gas-phase reaction AlMeCl2 + NH3 → AlCl2(NH2) + CH4
functional: transition-state theory on r2SCAN-D4//PBE0-D3(BJ)
remark: not checked against measurements; the barrier from the reactants' complex may be much higher
log10 of the rate per molecule in s⁻¹ under 100 Pa of the co-reactant (200 °C): 2.2
log10 of the rate per molecule in s⁻¹ under 100 Pa of the co-reactant (300 °C): 2.2
log10 of the rate per molecule in s⁻¹ under 100 Pa of the co-reactant (400 °C): 2.2

aqueous deprotonation reaction [Pb(CH2N5)(H2O)4]⁺ → [Pb(CH2N5)(OH)(H2O)3] + H⁺, ligand, in any protonation state: 5-aminotetrazolate
functional: ωB97M-V/C-PCM//B3LYP-D4 with no outer waters and a literature proton hydration energy
remark: the same calculation in ωB97M-V/SMD missed its lab check
pKa at 25 °C: 5.1